{"compound": "VFeP", "space_group": "P63/mmc", "method": "HSE06", "average DOS within approximately ±0.2 eV of the Fermi level [states/eV per atom]": 0.458}
{"compound": "HfZn3", "space_group": "Pm-3m", "method": "HSE06", "average DOS within approximately ±0.2 eV of the Fermi level [states/eV per atom]": 0.503, "mean Fermi velocity ⟨v_F⟩ [10⁵ m/s]": 5.888}
{"compound": "Sc2Co3Ga", "space_group": "R-3m", "system": "at 10 GPa", "method": "HSE06", "average DOS within approximately ±0.2 eV of the Fermi level [states/eV per atom]": 0.439}
{"compound": "Hf2Ta2CN3", "space_group": "Pmmm", "method": "LDA", "average DOS within approximately ±0.2 eV of the Fermi level [states/eV per atom]": 0.332}